Simulation summary

PBEsol predicts that Mg<sub>2</sub>La<sub>3</sub>Au<sub>3</sub>Sn (010) (Amm2) (film 19.6 angstroms in thickness) has a specific surface energy of 1.18 J m⁻².
r²SCAN predicts that ZrCuSn (P-6m2) has an electronic density of states near the Fermi level (within about 0.2 eV) of 0.425 states/eV per atom.
LDA predicts that the Cd<sub>Te</sub> defect (site 1 of 5) in Ga<sub>7</sub>Te<sub>10</sub> (R32) (1 of 20 replaced) (remark: doubtful: it includes the strain energy of another functional's geometry) has a substitutional energy of 1.99 eV.
HSE06 predicts that the P<sub>C</sub> defect (next to 6 V) in NbVC (P3m1) (1 of 12 replaced) has an electronic density of states near the Fermi level (within about 0.4 eV) of 0.356 states/eV per atom.
HSE06 gives the (100) surface of Cs2MoOCl5 (I4mm) (10.7 Å film) a mean nearest-neighbour distance of 2.503 angstrom, a film thickness t from the outermost nuclear positions of 10.62 angstrom and a shortest interatomic distance of 1.658 angstrom.
BEEF-vdW gives PtNb<sub>2</sub>Te<sub>6</sub> (C2/m) (remark: doubtful: it includes the strain energy of another functional's geometry) a formation energy per atom of -0.37 eV atom⁻¹.
HSE06 gives Cu4Li3 (C2/m) an electronic density of states near the Fermi level (within about 0.4 eV) of 0.246 states/eV per atom.
r2SCAN+D4 predicts that CdHg<sub>2</sub>SeTe<sub>2</sub> (010) (Cmc2<sub>1</sub>) (film 11.7 angstroms in thickness) has a valence band maximum below the vacuum level of 5.35 eV.
r²SCAN gives the neutral P<sub>Al</sub> defect (site 1 of 4) in In<sub>2</sub>Al<sub>4</sub>PSb<sub>5</sub> (P1) (periodic cell with 24 atoms) an average outward breathing displacement of the defect's nearest neighbours of 0.032 angstrom and a maximum host-atom displacement of 0.072 angstrom.
r²SCAN gives FrAlGe (100) (P4/nmm) (film 10.8 angstroms in thickness) (remark: doubtful: the average over energy may be far from the value at the Fermi level itself, and can even change the other way) an electronic density of states near the Fermi level (within about 0.2 eV) of 0.161 states/eV per atom.
BEEF-vdW predicts that I substituting for Te (site 3 of 4) in HgZn2SeTe2 (Cm) (25% I) has a computed occupied-unoccupied gap of 0.000 eV.
vdW-DF predicts that ScPt<sub>2</sub>Zn (110) (P4/mmm) (film 7.0 angstroms in thickness) has an electronic density of states near the Fermi level (within about 0.2 eV) of 0.313 states/eV per atom.